DFT results

We ran rVV10 on Ag2TeI6 (R-3) and found that its incompressibility is 22 GPa.
We ran PBEsol on the (0001) hexagonal CoMn3 surface (P63/mmc) (7.8 Å film) and found that its mean density of states in a window of roughly ±0.2 eV centred on E_F is 1.359 states/eV per atom.
We ran HSE06 on the (11-20) rhombohedral CeCsS2 surface (R-3m) (4.2 Å film) and found that its ionization energy is 4.3 eV.
We ran r2SCAN on Sc4CSeS (Imma) and found that its volume is 20 Å^3/atom.
When Ti3MoCo2 (P4/mmm) is calculated with HSE06 (remark: doubtful: it includes the strain energy of another functional's geometry), the heat of formation is -0.1 eV atom⁻¹.
When monoclinic SnPd4Zr4GeSi2 (Pm) is calculated with r2SCAN+rVV10, the direction-averaged hole mass m_h (harmonic mean) is 0.520 mₑ.
We ran WC on neutral antisite nickel on the platinum sublattice (next to 7 Al and 1 Ni) in orthorhombic Al7CuNiPt3 (Amm2) (24-atom cell, from the pure elements) (remark: doubtful: it includes the strain energy of another functional's geometry) and found that its ΔE_f is 1.2 eV.
We ran mBEEF on the (11-20) surface of Cd4ZnSSe4 (R3m) (8.4 Å film) and found that its ionization energy is 6.2 eV.